First-principles data

clean Si(001)-2×1 with +1.5% in-plane biaxial strain, reaction SiH2Cl2(g) → SiHCl2* + H* (dissociative adsorption) at the two atoms of one dimer (bare Si and bare Si), 2.44 nm² supercell
functional: transition-state theory on rev-vdW-DF2//r²SCAN+rVV10
remark: r2SCAN+rVV10 missed its lab check on barriers
log10 of the reaction rate per free site in s⁻¹ from the gas at 1 Torr and 400 °C: 2.2
log10 of the reaction rate per free site in s⁻¹ from the gas at 1 Torr and 600 °C: 2.0
log10 of the reaction rate per free site in s⁻¹ from the gas at 1 Torr and 800 °C: 2.0
log10 of the reaction rate per free site in s⁻¹ from the gas at 1 Torr and 1000 °C: 2.0
log10 k (s⁻¹) for barrier crossing from the adsorbed state, 400 °C: 10.9
log10 k (s⁻¹) for barrier crossing from the adsorbed state, 600 °C: 11.2

α-cristobalite SiO2(101) with 4.9 single silanols per nm², etch step (*O)GeF3 + H2O(g) → *OH + GeF3(OH)(g) (H2O breaking the last Ge-O back bond; once the site has reacted with 2 HF; Ge in place of the reacting Si atom; the site also has a dative bond to *OH), 1.63 nm² cell
functional: transition-state theory on RPBE//r²SCAN+rVV10
remark: r2SCAN+rVV10 missed its lab check on barriers; the products lie above the transition state
log10 of the reaction rate per free site in s⁻¹ from the gas phase at 1 Torr and 25 °C: -11.3
log10 of the reaction rate per free site in s⁻¹ from the gas phase at 1 Torr and 250 °C: -6.0
log10 of the reaction rate per free site in s⁻¹ from the gas phase at 1 Torr and 600 °C: -3.0